DFT results

gaseous Cu(dmap)⁻, doublet, anion of: (1-dimethylamino-2-propoxo)copper; ωB97X-D3(BJ); energy of zero-point vibrations: 4.640 eV